Ag2LaZn3 in Cmcm / r²SCAN / closest Zn–Zn contact distance: 2.48 Å / minimum Ag–Zn interatomic distance: 2.59 Å / minimum La–Zn interatomic distance: 3.24 Å
ordered La4Ge2.5Si0.5 in I-4 / r²SCAN / minimum La–Si interatomic distance: 3.07 Å / minimum La–Ge interatomic distance: 3.08 Å
PRuW in Pnma / r²SCAN / minimum Ru–P interatomic distance: 2.27 Å / minimum W–P interatomic distance: 2.41 Å
CsF6InMg in Imma / r²SCAN / minimum Mg–F interatomic distance: 1.93 Å / minimum In–F interatomic distance: 2.06 Å / minimum Cs–F interatomic distance: 3.09 Å